Calculated properties

Calculations on V_As+F near the interface of Al2O3 and Ga-terminated GaAs(001) (1.7 Å into the GaAs from interface 1, its upper cation-terminated (001) face against Al2O3) with HSE06 hybrid DFT (remark: one site in one model; its depth differs with its charge) yield an integrated spin density in charge state -1 of 1 μ_B, a nearest-neighbor distance of the F atom, to Ga, charge state -1 of 1.790 Å, an intrinsic atomic orbital (IAO) partial charge of F in charge state -1 of -0.54 e and a peak single-atom spin from Hirshfeld population analysis, on Ga, in the -1 charge state of 0.18 μ_B. Calculations on B on Si's site with added H near the interface of pseudomorphic Si0.75Ge0.25 on Si(001) (depth in Si = 3.4 Å, relative to interface 1) with HSE06 hybrid DFT (remark: one site in one model) yield an integrated spin density in charge state 0 of 0.00 μ_B. Calculations on an O vacancy with added H near the interface of Hf0.5Zr0.5O2/SiO2 on Si(001) (0.1 Å into the amorphous SiO2 from interface 2, the first interface of SiO2 with Hf0.5Zr0.5O2) with HSE06 hybrid DFT (remark: one site in one model; the passivant doesn't stay bonded at the defect; its depth differs with its charge) yield an integrated spin density in charge state +2 of 1 μ_B, a nearest-neighbor distance of the H atom, to O, charge state +2 of 0.981 Å, an intrinsic atomic orbital (IAO) partial charge of H in charge state +2 of 0.39 e and a peak single-atom spin from Hirshfeld population analysis, on Zr, in the +2 charge state of 0.48 μ_B. With HSE06 hybrid DFT, we obtain for an adatom of K on free-standing monolayer GaSe (remark: such sites, shapes and spins missed their lab check) an overall spin moment when the charge is +1 of 0.0 μ_B, a nearest-neighbor distance of the K atom (to Se) in the +1 charge state of 3.38 Å, a K atom height h relative to the outer atomic plane of the sheet at charge +1 of 2.55 Å, a Bader partial charge on the K atom, cell charge +1 of 0.91 e, an overall spin moment when the charge is -1 of 0.0 μ_B and a nearest-neighbor distance of the K atom (to Se) in the -1 charge state of 3.11 Å. With rev-vdW-DF2 on r2SCAN+rVV10 geometries, we obtain for one P atom on suspended 1H-WS2 monolayer with a closest-spaced top–bottom pair of S vacancies (position: landing site) a net magnetic moment of 1 μ_B. With HSE06 hybrid DFT, we obtain for an O vacancy with 2 N in place of 2 O beside it near the interface of amorphous Al2O3 on β-Ga2O3(-201) (distance from interface 1 into the amorphous Al2O3: 1.1 Å) (remark: one site in one model; involves a charge at which two N have bonded as N2 or its anion; the defect moves or rebonds away from this site) an integrated spin density in charge state +2 of 0.00 μ_B. With HSE06 hybrid DFT, we obtain for an O vacancy with added H near the interface of SiO2 on the polar faces of 4H-SiC (5.0 Å into the amorphous SiO2 from interface 1, the Si face, (0001), of 4H-SiC against SiO2) (remark: one site in one model; the passivant doesn't stay bonded at the defect; its depth differs with its charge) an integrated spin density in charge state +3 of 0.00 μ_B, a nearest-neighbor distance of the H atom, to O, charge state +3 of 0.977 Å and an intrinsic atomic orbital (IAO) partial charge of H in charge state +3 of 0.43 e. With HSE06 hybrid DFT, we obtain for an O vacancy with added OH near the interface of SiO2 on Si0.75Ge0.25(001) strained to Si (located in Si0.75Ge0.25, interface 1 at a distance of 0.3 Å) (remark: one site in one model) an integrated spin density in charge state -1 of 0.00 μ_B. With HSE06 hybrid DFT, we obtain for N substituting for O near the a-SiO2/a-InGaZnO4 interface (z = 2.5 Å into a-InGaZnO4 (z = 0 at interface 1), bonding neighbors: 1 Ga, 1 In, 1 Zn) (remark: one site in one model) an integrated spin density in charge state -1 of 0.00 μ_B, a nearest-neighbor distance of the N atom, to Ga, charge state -1 of 1.850 Å and an intrinsic atomic orbital (IAO) partial charge of N in charge state -1 of -1.09 e. Calculations on Si substituting for Al near the a-Al2O3/a-InGaZn4O7 interface (within a-Al2O3, 5.2 Å beyond interface 1, first shell of 4 O) with HSE06 hybrid DFT (remark: one site in one model) yield an integrated spin density in charge state +1 of 0.00 μ_B, a nearest-neighbor distance of the Si atom, to O, charge state +1 of 1.630 Å and an intrinsic atomic orbital (IAO) partial charge of Si in charge state +1 of 1.79 e. With HSE06 hybrid DFT, we obtain for interstitial H near the Si(111)/Si3N4 interface (1.3 Å from interface 2 in a-Si3N4, bonded to 1 N for q = +1 and to 1 N for q = -1) (remark: one site in one model) an integrated spin density in charge state +1 of 0.00 μ_B, a nearest-neighbor distance of the H atom, to N, charge state +1 of 1.022 Å and an intrinsic atomic orbital (IAO) partial charge of H in charge state +1 of 0.34 e. With HSE06 hybrid DFT, we obtain for C on Ga's site with added H near the interface of Al2O3 on GaN(0001) (1.3 Å deep in GaN, interface 1, Ga-face (0001) GaN/Al2O3) (remark: one site in one model) an integrated spin density in charge state -1 of 1 μ_B and a peak single-atom spin from Hirshfeld population analysis, on C, in the -1 charge state of 0.54 μ_B. With HSE06 hybrid DFT, we obtain for hafnium on the silicon site near the HfO2/silicon(001) interface (1.3 Å into the Si from interface 2, the lower (001) face of Si against HfO2, at a site bonded to 4 Si) (remark: one site in one model) an integrated spin density in charge state -2 of 0.00 μ_B, a nearest-neighbor distance of the Hf atom, to O, charge state -2 of 2.158 Å and an intrinsic atomic orbital (IAO) partial charge of Hf in charge state -2 of 0.90 e. With HSE06 hybrid DFT, we obtain for H-decorated Se_Si near the (001) Si–SiO2 interface (depth in Si = 3.7 Å, relative to interface 1) (remark: one site in one model) an integrated spin density in charge state 0 of 1 μ_B and a peak single-atom spin from Hirshfeld population analysis, on Si, in the 0 charge state of 0.21 μ_B. With r2SCAN meta-GGA, we obtain for the Ni interstitial defect in hydrogenated amorphous silicon nitride with excess Si (SiN:H, 13 at.% H) (q = +2, ensemble mean over amorphous models, lowest-energy site in each) (remark: the glass is a bond-switching model) a total spin magnetic moment of 0.0 μ_B. With HSE06 hybrid DFT, we obtain for substitutional C on an O site with added H near the amorphous Al2O3/amorphous InGa3Zn2O8 interface (distance from interface 1 into the amorphous InGa3Zn2O8: 1.0 Å) (remark: one site in one model; the passivant doesn't stay bonded at the defect) an integrated spin density in charge state +3 of 0.00 μ_B.